DFT results

| Formula | Symmetry | Case | measured | Theory | Remark | Result |
|---|---|---|---|---|---|---|
| corundum-type In₂O₃ | R-3c | - | optical gap 3.7 eV (corundum (α)) | MS2 | - | theoretical E_g 1.44 eV |
| Ba2 Cu3 La1 O7 | Pmmm | nitrogen dopant on an oxygen site (N_O) (site 4 of 4), 1 in 14 | - | PBE | - | lattice parameter a 3.859 angstrom; b-axis lattice constant 4.011 angstrom; c-axis lattice parameter 11.95 angstrom; average of the 2 shortest interatomic distances from the doping site 1.902 angstrom; relative variation of the volume per atom 0.043 % |
| B1 ZnO | - | - | a = 4.28 Å (rock-salt (NaCl), metastable, retained after pressure release, energy-dispersive X-ray diffraction) | PBE | doubtful | lattice parameter a 4.329 angstrom |
| galena (PbS) | Fm-3m | (001) slab, 15.0 Å film | - | AM05 | - | surface energy γ 0.20 J m⁻² |
| Nb1 O4 Y1 | P2/c | - | - | PBE | doubtful: it includes the strain energy of another functional's geometry | heat of formation -3.23 eV/atom |
| Ca1 La2 S4 | I-42d | yttrium dopant on a calcium site (Y_Ca), 1 in 4 | - | PBEsol | doubtful | energy of substitution 0.27 eV |
| half-Heusler ZrCoBi | - | - | - | RPBE | - | theoretical largest eigenvalue gap in the neighborhood of the Fermi level 1.020 eV; theoretical energy gap between occupied and unoccupied states 1.020 eV |
| brookite (TiO₂) | - | (010) slab, 4.6 Å film | bulk TiO2 (brookite, Pbca): band gap 3.2 eV | r²SCAN | - | theoretical E_g 3.76 eV |
| Co1 Sc1 Sn1 | Fmmm | - | - | PBEsol | - | heat of formation -0.34 eV/atom |
| O6 Te1 Y2 | R-3 | (10-11) slab, 14.7 Å film | - | PBE | - | ionisation energy 5.93 eV |
| ordered CdS₀.₅Se₀.₅ | R3m | - | - | PBE | - | theoretical E_g 0.63 eV |
| ordered In₁.₅Al₀.₅O₃ | R3 | - | - | PBEsol | - | bulk modulus 178 GPa |